Compound & Symmetry & Method & Result \\
\hline
Sm(OH)2Br & P21/m & vdW-DF-cx & density 5.73 g/cm³; energy above competing phases -41 meV/atom \\
RbMnTiO4 & P21/m & r²SCAN+U+rVV10 & density 4.37 g/cm³; energy above competing phases 6 meV/atom \\
Cs2ThI3Cl3 & P3m1 & r2SCAN & density 4.20 g/cm³; energy above competing phases 24 meV/atom; cohesive energy 3.71 eV/atom \\
ScZrAs4 & Pmn21 & r2SCAN & density 6.32 g/cm³; energy above competing phases 70 meV/atom; cohesive energy 4.47 eV/atom; states at Fermi level 0.27 per eV per atom \\
NaCoMn2O6 & Cm & PBE & density 4.36 g/cm³; cohesive energy 4.78 eV/atom; states at Fermi level 0.54 per eV per atom \\
Zr5Sn3O & P63/mcm & r2SCAN & density 7.74 g/cm³; energy above competing phases 13 meV/atom; cohesive energy 5.71 eV/atom; states at Fermi level 0.56 per eV per atom \\
CaMgFeH6 & P-3m1 & PBE & density 2.50 g/cm³; energy above competing phases 131 meV/atom; cohesive energy 2.72 eV/atom \\
Li2BaCdAs2 & P2/m & r2SCAN & density 5.01 g/cm³; energy above competing phases 8 meV/atom; cohesive energy 2.93 eV/atom \\